Calculated properties

HSE gives Ge1 Hg2 P4 Sn1 (I-4) (remark: without LO-TO splitting) a highest zone-center phonon of 375 cm-1.